First-principles data

- Gd₂MoO₆ [C2/c]: r²SCAN shortest Mo–O bond length 1.79 Å, shortest Gd–O bond length 2.20 Å